{"compound": "WNbSi₄", "space_group": "C2/m, no. 12", "method": "PET-OMat-S (machine-learned potential)", "K_0 [GPa]": 190}